DFT results

ordered ZnS0.25Se0.5Te0.25 in #160 / GGA-PBEsol / c13 37.18 GPa / c33 116.7 GPa / c44 24.26 GPa / νH 0.304 / vL (polycrystal) 4.368 km s⁻¹ / aggregate shear-wave velocity VS 2.319 km s⁻¹
ordered Ga0.8Al0.2P0.8As0.2 in #119 / GGA-PBEsol / c13 59.06 GPa / c33 127.5 GPa / c44 62.55 GPa / νH 0.249 / empirical-model Hv 7.454 GPa / vL (polycrystal) 6.039 km s⁻¹
Ba2BiI in R-3m / GGA-PBEsol / c13 15.67 GPa / c33 25.34 GPa / c44 15.97 GPa / νH 0.263 / vL (polycrystal) 2.577 km s⁻¹ / aggregate shear-wave velocity VS 1.462 km s⁻¹
NbRhNi2 in #123 / HSE06 hybrid DFT / c13 171.2 GPa / c33 363.7 GPa / c44 142.0 GPa / νH 0.289 / vL (polycrystal) 6.330 km s⁻¹ / aggregate shear-wave velocity VS 3.448 km s⁻¹
CsLi2P in #166 / GGA-PBEsol / c13 0.39 GPa / c33 44.45 GPa / c44 4.97 GPa / νH 0.231
SrZn3 in R-3m / GGA-PBEsol / c13 15.68 GPa / c33 75.39 GPa / c44 12.40 GPa / polarization-averaged intraband plasma energy 5.916 eV / intraband plasma energy for polarisation parallel to the basal plane 6.759 eV / bare c-axis plasma frequency ωp,c 3.694 eV
defect chalcopyrite MgGa2Se4 / HSE06 hybrid DFT / c13 32.39 GPa / c33 55.46 GPa / c44 31.04 GPa / νH 0.272 / vL (polycrystal) 3.867 km s⁻¹ / aggregate shear-wave velocity VS 2.165 km s⁻¹
ordered Mg0.4Cd0.2Zn0.4Te in #119 / HSE06 hybrid DFT / c13 34.03 GPa / c33 57.54 GPa / c44 22.40 GPa / νH 0.319 / vL (polycrystal) 3.649 km s⁻¹ / aggregate shear-wave velocity VS 1.883 km s⁻¹
RbIrS2 in #160 / GGA-PBEsol / c13 41.41 GPa / c33 103.3 GPa / c44 31.85 GPa / νH 0.274 / vL (polycrystal) 4.389 km s⁻¹ / aggregate shear-wave velocity VS 2.448 km s⁻¹
Nb2RuAg in P4/mmm / HISS / c13 170.3 GPa / c33 339.7 GPa / c44 124.5 GPa / νH 0.341 / vL (polycrystal) 5.605 km s⁻¹ / aggregate shear-wave velocity VS 2.751 km s⁻¹
MgPbSSe in #187 / DFT-LDA / c13 44.70 GPa / c33 143.1 GPa / c44 29.99 GPa / νH 0.312 / vL (polycrystal) 4.025 km s⁻¹ / aggregate shear-wave velocity VS 2.103 km s⁻¹
LiThNS in #166 / GGA-PBEsol / c13 51.35 GPa / c33 131.2 GPa / c44 53.32 GPa / νH 0.269 / vL (polycrystal) 4.843 km s⁻¹ / aggregate shear-wave velocity VS 2.722 km s⁻¹
Cs2KOBr in #123 / GGA-PBEsol / c13 8.23 GPa / c33 42.67 GPa / c44 8.65 GPa / νH 0.265 / vL (polycrystal) 2.879 km s⁻¹ / aggregate shear-wave velocity VS 1.628 km s⁻¹
CoPbF6 in #148 / GGA-PBEsol / c13 8.30 GPa / c33 40.28 GPa / c44 29.83 GPa / highest spin moment of any atom 2.780 μ_B / νH -0.061 / vL (polycrystal) 2.465 km s⁻¹
AgPt in #129 / GGA-PBEsol / c13 153.3 GPa / c33 230.7 GPa / c44 70.62 GPa / νH 0.354 / vL (polycrystal) 4.078 km s⁻¹ / aggregate shear-wave velocity VS 1.936 km s⁻¹
MgGdPtGe2 in #119 / GGA-PBEsol / c13 74.65 GPa / c33 185.6 GPa / c44 65.04 GPa / highest spin moment of any atom 6.953 μ_B / νH 0.275 / vL (polycrystal) 4.368 km s⁻¹
VRuGe in #187 / HSE06 hybrid DFT / c13 69.11 GPa / c33 452.3 GPa / c44 43.44 GPa / νH 0.360 / vL (polycrystal) 6.046 km s⁻¹ / aggregate shear-wave velocity VS 2.829 km s⁻¹
Rh2NiAl in #123 / GGA-PBEsol / c13 212.4 GPa / c33 266.2 GPa / c44 161.8 GPa / νH 0.330 / vL (polycrystal) 6.039 km s⁻¹ / aggregate shear-wave velocity VS 3.043 km s⁻¹
LaGe2TaO8 in #82 / GGA-PBEsol / c13 135.4 GPa / c33 247.2 GPa / c44 43.69 GPa / νH 0.351 / vL (polycrystal) 6.189 km s⁻¹ / aggregate shear-wave velocity VS 2.962 km s⁻¹
ordered AlP0.6As0.4 in #160 / GGA-PBEsol / c13 43.08 GPa / c33 155.9 GPa / c44 37.88 GPa / νH 0.273 / empirical-model Hv 6.516 GPa / vL (polycrystal) 6.872 km s⁻¹
YAgCu in I4mm / HSE06 hybrid DFT / c13 63.04 GPa / c33 127.8 GPa / c44 26.41 GPa / νH 0.321 / vL (polycrystal) 4.016 km s⁻¹ / aggregate shear-wave velocity VS 2.060 km s⁻¹
SrInGeH in P3m1 / HISS / c13 18.22 GPa / c33 56.98 GPa / c44 32.96 GPa / νH 0.196 / vL (polycrystal) 4.218 km s⁻¹ / aggregate shear-wave velocity VS 2.595 km s⁻¹
SrCdAsI in #166 / rVV10 / c13 14.25 GPa / c33 36.00 GPa / c44 9.71 GPa / νH 0.279
Sr2MgS3 in #164 / GGA-PBEsol / c13 39.36 GPa / c33 103.3 GPa / c44 41.47 GPa / νH 0.262 / vL (polycrystal) 5.449 km s⁻¹ / aggregate shear-wave velocity VS 3.094 km s⁻¹
CdCu2SiSe4 in #121 / DFT-LDA / c13 62.80 GPa / c33 93.39 GPa / c44 37.78 GPa / νH 0.336 / vL (polycrystal) 4.462 km s⁻¹ / aggregate shear-wave velocity VS 2.220 km s⁻¹
LuAlCO in #166 / GGA-PBEsol / c13 105.4 GPa / c33 291.5 GPa / c44 115.0 GPa / νH 0.223 / vL (polycrystal) 6.544 km s⁻¹ / aggregate shear-wave velocity VS 3.907 km s⁻¹
SrSn2Te3 in #164 / rev-vdW-DF2 / c13 29.95 GPa / c33 61.67 GPa / c44 38.31 GPa / νH 0.241 / vL (polycrystal) 3.607 km s⁻¹ / aggregate shear-wave velocity VS 2.107 km s⁻¹
MgNiGa in #107 / HSE06 hybrid DFT / c13 56.07 GPa / c33 109.8 GPa / c44 72.64 GPa / νH 0.244 / vL (polycrystal) 5.125 km s⁻¹ / aggregate shear-wave velocity VS 2.984 km s⁻¹
Mg5OSe4 in #119 / GGA-PBEsol / c13 41.00 GPa / c33 71.18 GPa / c44 18.19 GPa / νH 0.330 / vL (polycrystal) 4.986 km s⁻¹ / aggregate shear-wave velocity VS 2.510 km s⁻¹
BaTa2O6 in #162 / GGA-PBEsol / c13 52.13 GPa / c33 93.24 GPa / c44 30.93 GPa / νH 0.324 / vL (polycrystal) 4.540 km s⁻¹ / aggregate shear-wave velocity VS 2.316 km s⁻¹
Mo2Se3Te in P-6m2 / r2SCAN+D3(BJ) / c13 11.47 GPa / c33 51.28 GPa / c44 17.16 GPa / νH 0.212
BaPbSe2 in #194 / HSE12+SOC / c13 31.04 GPa / c33 81.03 GPa / c44 29.89 GPa / νH 0.276 / vL (polycrystal) 3.413 km s⁻¹ / aggregate shear-wave velocity VS 1.899 km s⁻¹